Relaxed structures from a DFT study of interstitial H near the interface of Al2SiO5 on GaN(0001)

They can include metastable forms and reference structures, such as a clean host or a free molecule. Learned potentials proposed many of the starting structures, and made any amorphous part.

A periodic cell (Al30Ga75H5N75O76Si15, charge +1), relaxed in r2SCAN:
276
Lattice="11.4785 0 0 -0.4415 11.47 0 0.5053 -0.5656 23.5528" pbc="T T T"
N 3.597 0.941 0.031
N 7.248 8.612 0.025
N 1.026 10.152 0.033
N 0.473 1.682 0.061
N 2.694 3.984 0.063
N 8.078 5.565 0.072
N 10.302 7.856 0.054
N 9.396 10.882 0.071
Ga 8.468 0.739 0.503
Ga 5.397 1.508 0.508
Ga 3.646 7.544 0.542
Ga 10.685 3.024 0.647
Ga 7.572 3.745 0.553
Ga 4.509 4.527 0.583
Ga 1.413 5.293 0.642
Ga 9.877 6.01 0.615
Ga 6.699 6.834 0.621
Ga 5.857 9.842 0.554
Ga 2.848 10.582 0.619
Ga 2.252 2.213 0.689
Ga 0.599 8.334 0.669
Ga 8.941 9.091 0.721
Ga -0.328 11.404 0.732
N 8.481 0.696 2.478
N 5.405 1.454 2.481
N 7.604 3.75 2.514
N 4.514 4.508 2.547
N 3.623 7.573 2.526
N 5.852 9.886 2.515
N 2.3 2.204 2.609
N 10.696 2.992 2.587
N 1.432 5.303 2.581
N 9.834 6.049 2.564
N 6.727 6.819 2.573
N 0.573 8.344 2.587
N 8.956 9.107 2.631
N 2.769 10.627 2.558
N -0.334 11.386 2.636
Ga 6.723 0.193 3.171
Ga 3.654 0.939 3.205
Ga 8.916 2.477 3.178
Ga 5.84 3.239 3.167
Ga 2.758 4.007 3.204
Ga 11.147 4.776 3.224
Ga 8.051 5.535 3.184
Ga 4.953 6.296 3.176
Ga 1.894 7.069 3.24
Ga 10.281 7.824 3.236
Ga 7.163 8.6 3.206
Ga 4.091 9.346 3.188
Ga 1.014 10.124 3.248
Ga 9.358 10.904 3.23
Ga 0.536 1.714 3.254
N 6.728 0.187 5.128
N 8.932 2.47 5.13
N 5.841 3.238 5.122
N 8.056 5.533 5.138
N 4.954 6.298 5.13
N 4.081 9.357 5.144
N 3.638 0.938 5.157
N 0.546 1.702 5.195
N 2.75 3.996 5.156
N 11.151 4.767 5.163
N 1.878 7.069 5.179
N 10.278 7.836 5.177
N 7.165 8.601 5.154
N 0.998 10.127 5.187
N 9.374 10.896 5.17
Ga 11.582 -0.083 5.836
Ga 8.49 0.696 5.796
Ga 5.401 1.462 5.781
Ga 2.319 2.216 5.818
Ga 10.694 2.984 5.794
Ga 7.605 3.744 5.769
Ga 4.518 4.517 5.777
Ga 1.439 5.278 5.803
Ga 9.824 6.044 5.784
Ga 6.716 6.807 5.771
Ga 3.652 7.573 5.804
Ga 0.565 8.347 5.835
Ga 8.933 9.105 5.8
Ga 5.839 9.873 5.795
Ga 2.765 10.625 5.827
N 8.504 0.691 7.744
N 5.389 1.466 7.726
N 10.703 2.981 7.741
N 7.608 3.738 7.721
N 4.509 4.516 7.727
N 1.442 5.28 7.748
N 9.838 6.043 7.724
N 6.711 6.802 7.72
N 3.651 7.568 7.746
N 5.833 9.872 7.746
N 11.575 -0.093 7.799
N 2.312 2.208 7.784
N 0.576 8.361 7.786
N 8.939 9.097 7.751
N 2.755 10.619 7.789
Ga 6.723 0.2 8.348
Ga 8.058 5.538 8.313
Ga 3.649 0.926 8.414
Ga 0.529 1.7 8.399
Ga 8.942 2.478 8.377
Ga 5.829 3.252 8.365
Ga 2.759 4.009 8.397
Ga 11.158 4.764 8.364
Ga 4.951 6.285 8.405
Ga 1.897 7.062 8.4
Ga 10.282 7.828 8.373
Ga 7.163 8.584 8.367
Ga 4.077 9.331 8.434
Ga 9.355 10.871 8.429
Ga 0.998 10.14 8.48
N 8.079 5.55 10.24
N 6.717 0.228 10.272
N 8.953 2.492 10.338
N 5.819 3.267 10.312
N 11.172 4.757 10.316
N 1.904 7.056 10.335
N 10.315 7.814 10.312
N 7.153 8.57 10.306
N 3.645 0.917 10.383
N 0.509 1.693 10.364
N 2.747 4.006 10.367
N 4.944 6.262 10.363
N 4.076 9.301 10.388
N 9.315 10.858 10.408
N 0.986 10.17 10.498
Ga 5.41 1.468 10.939
Ga 2.294 2.205 10.889
Ga 7.603 3.796 10.856
Ga 9.835 6.041 10.861
Ga 6.723 6.78 10.893
Ga 5.852 9.885 10.899
Ga 8.445 0.715 10.964
Ga 10.703 3.007 10.98
Ga 4.506 4.51 11.047
Ga 1.438 5.3 10.965
Ga 0.59 8.322 10.959
Ga 8.917 9.02 11.013
Ga 11.492 -0.065 11.052
Ga 3.649 7.524 11.123
Ga 2.823 10.596 11.12
H 9.037 8.666 12.496
O 6.019 10.338 12.612
O 7.575 3.83 12.706
O 9.793 5.674 12.71
O 6.837 6.407 12.681
O 8.351 1.082 12.836
O 5.459 1.815 12.803
O 2.243 2.08 12.754
O 0.973 8.18 12.778
O 11.093 0.367 12.908
O 11.105 3.156 12.89
O 4.163 4.164 12.919
O 1.188 5.456 12.869
O 3.579 7.077 12.905
O 3.308 10.47 12.893
Al 7.116 2.26 13.412
Al 0.619 1.775 13.514
Al 11.143 4.831 13.49
Al 8.188 5.429 13.509
Al 3.872 2.242 13.602
Al 2.15 6.667 13.789
Al 9.511 0.182 13.883
O 8.147 10.092 14.03
Si 6.458 10.079 14.101
Si 0.562 8.826 14.204
Al 6.349 7.05 14.282
Si 4.28 4.772 14.447
Si 2.877 10.812 14.39
O 10.505 8.875 14.51
O 1.341 10.213 14.461
O 8.126 7.035 14.622
O 5.945 8.656 14.644
O 3.472 0.911 14.681
O 8.74 4.481 14.893
O 5.556 5.61 14.858
Al 8.837 8.629 14.856
O 7.125 2.401 15.086
O 4.101 3.256 15.138
O 2.941 5.504 15.106
O 1.168 7.545 15.107
O 6.483 -0.273 15.16
O 0.787 1.723 15.188
O 11.186 5.25 15.271
O 9.731 0.751 15.466
O 3.56 10.282 15.852
Si 9.754 4.763 16.037
Al 0.08 6.759 16.43
O 8.637 9.199 16.445
Al 5.622 -0.385 16.645
Al 1.073 0.855 16.587
Si 6.688 2.446 16.578
Al 3.673 2.368 16.722
O 5.33 1.513 16.848
O 10.088 3.385 16.888
Al 2.745 4.999 16.936
O 0.761 10.599 16.895
Al 9.496 1.373 17.003
O 1.722 3.509 16.976
O 9.696 6.127 16.963
O 6.6 3.898 17.226
O 2.7 0.99 17.317
O 1.445 6.157 17.432
O 11.179 8.146 17.439
Al 2.663 10.654 17.393
O 7.79 1.621 17.537
Al 11.688 3.257 17.739
O 3.99 3.875 17.733
O 3.892 6.637 17.697
O 6.698 6.805 17.756
Si 8.149 9.7 17.843
O 6.534 10.124 17.758
O 11.299 1.403 17.899
Si 0.39 9.443 17.982
O 9.369 -0.283 18.238
Al 8.425 6.755 18.223
O 2.031 9.066 18.205
O 4.215 10.807 18.222
Al 2.396 7.321 18.375
Si 5.309 6.912 18.542
Al 5.54 4.081 18.59
O 8.438 8.454 18.856
O 11.309 4.122 19.21
Al 5.457 10.087 19.222
O 11.256 10.209 19.233
Al 10.746 0.159 19.256
O 8.808 5.333 19.276
O 4.963 8.315 19.334
Al 7.53 1.73 19.384
O 9.149 2.563 19.483
O 6.187 2.816 19.637
O 5.352 5.585 19.559
Si 9.733 4.112 19.677
O 7.092 0.072 19.954
O 2.133 7.127 20.077
H 2.545 8.311 20.529
O 10.677 0.914 20.907
O 5.344 10.045 21.098
O 2.359 4.725 21.208
O 2.878 9.068 21.22
O 1.764 -0.32 21.308
O 7.647 1.951 21.348
O 1.406 2.588 21.297
O 10.097 3.854 21.309
O 9.428 7.293 21.287
O 6.374 7.477 21.344
O 8.039 9.855 21.338
O 4.604 2.581 21.416
O 0.255 8.668 21.444
Al 9.419 2.16 21.534
Si 6.231 2.922 21.516
Al 0.45 4.229 21.531
O 6.691 4.466 21.493
Al 5.659 5.858 21.506
O 0.388 6.069 21.452
Si 2.394 6.318 21.524
O 4.032 6.71 21.501
Al 4.71 8.419 21.516
Si 6.764 10.819 21.484
Al 7.959 8.133 21.677
Al 0.811 1.025 21.767
Al 3.052 3.205 21.773
Si 10.902 7.327 21.864
Si 1.471 9.664 21.854
H 4.065 0.389 22.563
H 8.548 5.006 22.605
H 9.894 10.248 22.604
N 7.188 -0.333 23.256
N 9.469 1.946 23.426
N 6.314 2.701 23.418
N 2.321 6.522 23.366
N 11.697 4.188 23.485
N 5.474 5.727 23.515
N 4.621 8.751 23.458

A periodic cell (Al30Ga75H5N75O76Si15, charge +1), relaxed in r2SCAN:
276
Lattice="11.4785 0 0 -0.4415 11.47 0 0.5053 -0.5656 23.5528" pbc="T T T"
N 7.253 8.591 0.026
N 1.001 10.135 0.035
N 0.441 1.666 0.054
N 2.689 3.979 0.061
N 8.075 5.547 0.068
N 10.29 7.845 0.053
N 9.403 10.867 0.069
Ga 8.48 0.712 0.497
Ga 5.455 1.487 0.474
Ga 7.563 3.736 0.542
Ga 3.654 7.513 0.527
Ga 10.618 3.03 0.639
Ga 4.519 4.51 0.589
Ga 1.396 5.35 0.618
Ga 9.871 6.009 0.603
Ga 6.699 6.819 0.616
Ga 5.867 9.81 0.554
Ga 2.82 10.464 0.588
Ga 0.582 8.33 0.656
Ga 8.942 9.075 0.716
Ga -0.323 11.365 0.727
Ga 1.956 2.461 0.831
N 5.388 1.439 2.441
N 8.475 0.685 2.474
N 7.596 3.736 2.506
N 4.508 4.495 2.55
N 3.618 7.557 2.523
N 5.852 9.873 2.517
N 2.759 10.618 2.528
N 2.277 2.202 2.638
N 10.689 2.978 2.583
N 1.429 5.292 2.568
N 9.828 6.036 2.559
N 6.725 6.806 2.571
N 0.565 8.331 2.584
N 8.951 9.095 2.63
N -0.343 11.376 2.636
Ga 6.717 0.178 3.16
Ga 3.652 0.915 3.179
Ga 8.903 2.464 3.178
Ga 5.833 3.224 3.159
Ga 2.763 4.029 3.235
Ga 11.141 4.769 3.218
Ga 8.047 5.523 3.181
Ga 4.952 6.291 3.174
Ga 1.888 7.064 3.235
Ga 10.275 7.812 3.233
Ga 7.161 8.586 3.204
Ga 4.088 9.333 3.173
Ga 1.006 10.11 3.241
Ga 9.347 10.888 3.229
Ga 0.494 1.684 3.29
N 6.719 0.182 5.117
N 3.629 0.931 5.132
N 8.925 2.461 5.127
N 5.833 3.226 5.112
N 8.05 5.521 5.134
N 4.949 6.288 5.127
N 4.072 9.35 5.131
N 0.535 1.692 5.21
N 2.744 3.99 5.166
N 11.146 4.757 5.157
N 1.871 7.059 5.175
N 10.271 7.826 5.174
N 7.159 8.591 5.152
N 0.992 10.12 5.18
N 9.366 10.887 5.169
Ga 11.572 -0.099 5.843
Ga 8.482 0.687 5.795
Ga 5.392 1.452 5.775
Ga 2.314 2.205 5.82
Ga 10.683 2.98 5.801
Ga 7.598 3.735 5.767
Ga 4.518 4.51 5.781
Ga 1.429 5.274 5.809
Ga 9.818 6.035 5.781
Ga 6.711 6.798 5.77
Ga 3.646 7.566 5.798
Ga 0.558 8.339 5.832
Ga 8.926 9.095 5.799
Ga 5.831 9.864 5.786
Ga 2.759 10.617 5.819
N 8.498 0.684 7.74
N 5.381 1.459 7.718
N 10.696 2.976 7.742
N 7.601 3.73 7.716
N 4.505 4.509 7.725
N 1.436 5.273 7.747
N 9.833 6.035 7.719
N 6.706 6.794 7.716
N 3.646 7.562 7.74
N 8.932 9.09 7.748
N 5.826 9.866 7.736
N 11.568 -0.1 7.799
N 2.307 2.2 7.78
N 0.57 8.355 7.78
N 2.75 10.614 7.779
Ga 6.716 0.194 8.343
Ga 8.052 5.531 8.312
Ga 3.643 0.919 8.415
Ga 0.523 1.694 8.4
Ga 8.934 2.471 8.379
Ga 5.823 3.244 8.366
Ga 2.754 4.003 8.399
Ga 11.152 4.758 8.368
Ga 4.946 6.279 8.404
Ga 1.892 7.056 8.398
Ga 10.276 7.821 8.37
Ga 7.155 8.577 8.362
Ga 4.072 9.325 8.429
Ga 9.348 10.863 8.431
Ga 0.994 10.134 8.478
N 8.075 5.545 10.236
N 6.711 0.224 10.264
N 8.948 2.487 10.336
N 5.815 3.262 10.31
N 11.168 4.752 10.315
N 1.899 7.051 10.328
N 10.309 7.81 10.305
N 7.144 8.565 10.3
N 3.64 0.911 10.381
N 0.504 1.69 10.361
N 2.742 4.002 10.365
N 4.939 6.257 10.359
N 4.07 9.296 10.381
N 9.31 10.852 10.408
N 0.982 10.167 10.49
Ga 5.405 1.462 10.94
Ga 2.289 2.201 10.89
Ga 7.598 3.792 10.855
Ga 9.831 6.037 10.861
Ga 6.718 6.775 10.892
Ga 5.846 9.88 10.896
Ga 8.438 0.709 10.962
Ga 10.698 3.003 10.984
Ga 4.502 4.505 11.049
Ga 1.434 5.297 10.967
Ga 0.584 8.319 10.952
Ga 8.909 9.013 11.01
Ga 11.488 -0.068 11.052
Ga 3.642 7.52 11.119
Ga 2.818 10.589 11.121
H 9.014 8.642 12.489
O 6.019 10.349 12.603
O 7.573 3.828 12.704
O 9.792 5.672 12.706
O 6.837 6.403 12.677
O 8.351 1.082 12.829
O 5.457 1.813 12.799
O 2.239 2.082 12.751
O 0.972 8.185 12.761
O 11.094 0.369 12.905
O 11.104 3.155 12.888
O 4.161 4.162 12.918
O 1.187 5.455 12.868
O 3.576 7.073 12.898
O 3.312 10.451 12.889
Al 7.115 2.257 13.408
Al 0.618 1.777 13.519
Al 11.14 4.832 13.494
Al 8.189 5.426 13.51
Al 3.869 2.24 13.604
Al 2.156 6.659 13.794
Al 9.51 0.18 13.878
O 8.144 10.092 14.015
Si 6.456 10.081 14.092
Si 0.559 8.827 14.188
Al 6.349 7.046 14.28
Si 4.282 4.767 14.45
Si 2.878 10.803 14.385
O 10.5 8.886 14.478
O 1.34 10.212 14.451
O 8.126 7.032 14.616
O 5.941 8.654 14.625
O 3.468 0.902 14.664
Al 8.839 8.628 14.841
O 8.757 4.476 14.886
O 5.563 5.601 14.853
O 7.125 2.403 15.08
O 4.099 3.252 15.137
O 2.95 5.51 15.105
O 1.163 7.547 15.088
O 6.482 -0.273 15.153
O 0.793 1.738 15.193
O 11.194 5.252 15.272
O 9.735 0.76 15.455
O 3.562 10.283 15.849
Si 9.764 4.765 16.037
Al 0.098 6.768 16.432
O 8.63 9.209 16.422
Al 5.62 -0.38 16.64
Al 1.079 0.854 16.584
Si 6.69 2.443 16.572
Al 3.661 2.391 16.737
O 5.328 1.52 16.844
O 10.1 3.388 16.89
O 0.764 10.604 16.887
Al 9.505 1.372 16.997
O 1.748 3.526 16.991
Al 2.766 5.04 16.961
O 9.697 6.126 16.962
O 6.621 3.894 17.226
O 2.704 0.995 17.315
O 1.46 6.189 17.422
O 11.165 8.164 17.408
Al 2.664 10.651 17.396
O 7.793 1.614 17.527
Al 11.704 3.261 17.738
O 4.008 3.888 17.737
O 3.894 6.633 17.701
O 6.705 6.8 17.738
O 6.535 10.124 17.746
Si 8.15 9.698 17.826
O 11.305 1.404 17.894
Si 0.397 9.44 17.974
O 9.373 -0.284 18.219
Al 8.43 6.75 18.218
O 2.032 9.073 18.194
O 4.221 10.812 18.221
Al 2.406 7.338 18.435
Si 5.318 6.906 18.531
Al 5.559 4.081 18.584
O 8.44 8.453 18.836
Al 10.748 0.147 19.241
O 11.314 4.102 19.221
Al 5.458 10.07 19.211
O 11.258 10.204 19.224
O 8.812 5.321 19.271
O 4.975 8.308 19.32
Al 7.532 1.716 19.369
O 9.144 2.553 19.484
O 5.383 5.58 19.549
O 6.185 2.801 19.634
Si 9.736 4.104 19.679
O 7.122 0.054 19.946
O 2.073 6.99 20.047
O 10.67 0.899 20.899
O 5.375 10.031 21.1
O 1.758 -0.359 21.323
O 7.638 1.936 21.347
O 1.408 2.562 21.299
O 10.09 3.831 21.313
O 2.325 4.723 21.279
O 9.407 7.281 21.285
O 6.369 7.472 21.338
O 8.078 9.835 21.332
O 4.597 2.599 21.418
O 0.245 8.652 21.448
O 2.954 9.066 21.365
Al 9.412 2.145 21.512
Si 6.231 2.917 21.492
Al 0.446 4.233 21.52
O 6.703 4.455 21.49
Al 5.675 5.853 21.488
O 0.309 6.031 21.466
Si 2.415 6.351 21.476
O 4.053 6.662 21.495
Al 4.631 8.409 21.479
Si 6.805 10.793 21.466
Al 0.81 0.99 21.736
Al 7.948 8.116 21.673
Al 3.039 3.206 21.754
Si 10.887 7.317 21.848
Si 1.533 9.593 21.806
H 4.712 -0.343 22.378
H 8.547 4.993 22.6
H 9.91 10.22 22.603
H 3.642 0.695 22.816
N 7.228 -0.362 23.248
N 4.347 0.095 23.235
N 9.448 1.927 23.414
N 6.306 2.686 23.41
N 2.321 6.531 23.358
N 11.693 4.169 23.495
N 5.481 5.692 23.517
N 4.656 8.7 23.477

A periodic cell (Al30Ga75H5N75O76Si15, charge -1), relaxed in r2SCAN:
276
Lattice="11.4785 0 0 -0.4415 11.47 0 0.5053 -0.5656 23.5528" pbc="T T T"
N 3.608 0.905 0.033
N 4.997 6.272 0.014
N 1.003 10.116 0.039
N 0.482 1.643 0.057
N 2.702 3.915 0.057
N 8.099 5.543 0.129
N 10.284 7.837 0.074
N 7.236 8.583 0.056
N 9.386 10.855 0.078
Ga 5.401 1.5 0.445
Ga 8.471 0.706 0.503
Ga 4.486 4.509 0.526
Ga 3.647 7.51 0.526
Ga 7.593 3.731 0.57
Ga 1.439 5.256 0.598
Ga 9.89 5.999 0.629
Ga 6.705 6.808 0.642
Ga 5.852 9.812 0.563
Ga 2.828 10.542 0.577
Ga 2.256 2.176 0.665
Ga 10.723 2.989 0.665
Ga 0.593 8.311 0.654
Ga 8.936 9.066 0.717
Ga -0.32 11.364 0.705
N 8.478 0.675 2.488
N 5.409 1.445 2.45
N 7.603 3.727 2.534
N 4.516 4.48 2.538
N 3.621 7.549 2.538
N 5.852 9.872 2.534
N 2.298 2.175 2.611
N 10.702 2.965 2.613
N 1.438 5.277 2.573
N 9.837 6.03 2.595
N 6.731 6.801 2.609
N 0.567 8.321 2.595
N 8.95 9.089 2.643
N 2.765 10.606 2.552
N -0.34 11.364 2.633
Ga 6.716 0.182 3.159
Ga 3.655 0.916 3.174
Ga 0.542 1.683 3.249
Ga 8.919 2.455 3.176
Ga 5.832 3.22 3.156
Ga 2.76 3.98 3.178
Ga 11.158 4.757 3.215
Ga 8.054 5.518 3.188
Ga 4.949 6.269 3.158
Ga 1.89 7.044 3.223
Ga 10.28 7.809 3.235
Ga 7.16 8.585 3.209
Ga 4.083 9.326 3.171
Ga 1.012 10.104 3.229
Ga 9.358 10.885 3.223
N 6.722 0.177 5.13
N 3.638 0.922 5.149
N 8.928 2.455 5.139
N 5.836 3.221 5.125
N 4.948 6.28 5.132
N 4.075 9.343 5.145
N 0.543 1.683 5.202
N 2.747 3.978 5.152
N 11.149 4.75 5.169
N 8.052 5.516 5.153
N 1.871 7.053 5.18
N 10.271 7.824 5.188
N 7.16 8.589 5.168
N 0.992 10.114 5.186
N 9.368 10.883 5.176
Ga 11.577 -0.1 5.832
Ga 8.484 0.682 5.793
Ga 5.394 1.448 5.776
Ga 2.318 2.199 5.805
Ga 10.692 2.968 5.787
Ga 7.599 3.728 5.766
Ga 4.512 4.501 5.766
Ga 1.438 5.262 5.792
Ga 9.822 6.029 5.778
Ga 6.708 6.792 5.764
Ga 3.646 7.559 5.79
Ga 0.561 8.334 5.825
Ga 8.927 9.094 5.799
Ga 5.83 9.862 5.787
Ga 2.76 10.613 5.814
N 8.494 0.682 7.749
N 5.38 1.456 7.73
N 10.694 2.97 7.745
N 7.599 3.727 7.726
N 4.502 4.506 7.726
N 1.436 5.27 7.746
N 9.83 6.034 7.726
N 6.701 6.794 7.723
N 3.644 7.56 7.743
N 5.824 9.868 7.747
N 11.563 -0.103 7.803
N 2.304 2.197 7.783
N 0.567 8.354 7.785
N 8.928 9.092 7.758
N 2.745 10.611 7.788
Ga 8.048 5.53 8.309
Ga 6.715 0.194 8.352
Ga 3.639 0.917 8.414
Ga 0.522 1.69 8.397
Ga 8.933 2.468 8.38
Ga 5.819 3.243 8.364
Ga 2.752 3.999 8.391
Ga 11.151 4.755 8.357
Ga 4.941 6.277 8.4
Ga 1.888 7.054 8.39
Ga 10.272 7.822 8.366
Ga 7.15 8.578 8.364
Ga 4.068 9.324 8.427
Ga 9.344 10.865 8.435
Ga 0.988 10.134 8.477
N 8.065 5.547 10.239
N 6.707 0.229 10.279
N 8.941 2.487 10.346
N 5.807 3.263 10.313
N 11.163 4.754 10.311
N 1.89 7.056 10.326
N 10.298 7.815 10.307
N 7.135 8.57 10.307
N 3.632 0.912 10.389
N 0.496 1.687 10.366
N 2.737 4.002 10.364
N 4.93 6.258 10.363
N 4.065 9.299 10.384
N 9.297 10.859 10.42
N 0.97 10.17 10.5
Ga 5.397 1.466 10.949
Ga 2.281 2.203 10.891
Ga 7.589 3.792 10.858
Ga 9.824 6.039 10.851
Ga 6.708 6.779 10.893
Ga 5.838 9.885 10.908
Ga 8.429 0.716 10.994
Ga 10.693 3.005 10.979
Ga 1.43 5.3 10.959
Ga 0.574 8.32 10.952
Ga 8.9 9.018 11.018
Ga 11.472 -0.066 11.067
Ga 4.494 4.506 11.051
Ga 3.633 7.524 11.117
Ga 2.809 10.589 11.125
H 9.005 8.659 12.498
O 6.007 10.362 12.616
O 7.551 3.844 12.705
O 9.783 5.681 12.698
O 6.824 6.422 12.683
O 5.441 1.826 12.807
O 2.221 2.103 12.754
O 0.935 8.176 12.765
O 11.057 0.384 12.921
O 8.328 1.109 12.867
O 11.092 3.162 12.885
O 4.153 4.169 12.922
O 1.183 5.458 12.858
O 3.553 7.09 12.897
O 3.304 10.429 12.89
Al 7.088 2.286 13.441
Al 0.603 1.78 13.519
Al 11.136 4.839 13.479
Al 8.178 5.448 13.503
Al 3.854 2.25 13.617
Al 2.139 6.665 13.8
Al 9.481 0.216 13.942
O 8.124 10.115 14.03
Si 6.436 10.096 14.111
Si 0.533 8.828 14.194
Al 6.342 7.056 14.297
O 1.316 10.217 14.425
Si 2.859 10.798 14.382
Si 4.265 4.772 14.456
O 10.475 8.909 14.486
O 3.443 0.897 14.64
O 8.118 7.058 14.616
O 5.923 8.664 14.629
O 8.728 4.491 14.87
O 5.552 5.605 14.852
Al 8.82 8.656 14.872
O 7.024 2.458 15.111
O 4.061 3.265 15.15
O 2.94 5.53 15.098
O 1.135 7.549 15.091
O 6.449 -0.267 15.176
O 0.758 1.691 15.189
O 11.196 5.237 15.246
O 9.664 0.789 15.529
O 3.529 10.276 15.844
Si 9.76 4.754 16.006
O 8.602 9.271 16.435
Al 0.08 6.745 16.452
Al 1 0.774 16.572
Si 6.595 2.431 16.614
Al 5.589 -0.354 16.674
O 5.221 1.52 16.846
Al 3.534 2.407 16.763
O 10.107 3.354 16.79
O 1.776 3.502 16.904
O 9.698 6.123 16.913
O 0.727 10.532 16.859
Al 2.776 5.053 16.976
Al 9.432 1.431 17.087
O 2.629 0.954 17.296
O 6.538 3.855 17.323
O 1.46 6.183 17.419
O 11.13 8.129 17.428
Al 2.625 10.627 17.394
O 7.669 1.556 17.541
Al 11.715 3.226 17.653
O 3.888 6.578 17.67
O 6.718 6.813 17.664
O 3.943 3.857 17.81
O 6.512 10.148 17.796
O 11.303 1.385 17.881
Si 8.13 9.721 17.86
Si 0.367 9.405 17.988
Al 8.428 6.742 18.207
O 2.007 9.045 18.201
O 4.18 10.799 18.221
O 9.339 -0.265 18.27
Si 5.339 6.88 18.48
Al 2.425 7.317 18.46
Al 5.474 4.037 18.685
O 8.432 8.445 18.823
O 11.308 4.14 19.058
O 9.173 2.559 19.222
O 8.846 5.318 19.209
O 4.937 8.275 19.225
Al 5.393 10.019 19.218
O 11.22 10.197 19.208
Al 10.734 0.16 19.272
Al 7.55 1.757 19.443
O 5.425 5.594 19.513
Si 9.766 4.08 19.59
O 6.128 2.785 19.78
O 7.124 0.125 20.048
O 2.058 6.941 20.055
O 10.664 0.89 20.919
O 5.362 9.976 21.059
H 3.646 1.685 21.236
O 10.134 3.784 21.214
O 1.695 -0.413 21.293
O 7.796 2.139 21.304
O 1.288 2.614 21.299
O 2.28 4.698 21.326
O 9.374 7.278 21.31
O 8.026 9.776 21.348
O 6.299 7.431 21.363
O 2.942 9.036 21.362
Si 6.43 3.222 21.514
O 4.839 3.909 21.503
O 7.123 4.683 21.476
Al 5.62 5.713 21.506
O 0.254 6.001 21.477
Si 2.419 6.311 21.492
O 4.037 6.649 21.512
Al 4.622 8.377 21.54
O 0.233 8.615 21.454
Si 6.766 10.75 21.477
Al 9.516 2.147 21.624
Al 0.463 4.213 21.586
Al 0.874 1.009 21.739
Al 3.17 3.174 21.685
Al 7.884 8.056 21.696
Si 1.521 9.565 21.809
Si 10.859 7.293 21.862
H 4.01 0.397 22.565
H 9.894 10.209 22.612
H 8.494 4.99 22.657
N 7.196 -0.352 23.242
N 6.34 2.712 23.35
N 2.316 6.499 23.381
N 9.489 1.922 23.487
N 11.684 4.159 23.537
N 4.636 8.72 23.502
